{"formula": "trigonal Ac2 O2 Pt1", "sg": "P-3m1", "xc": "HSE06", "formation energy [eV per atom]": -2.60}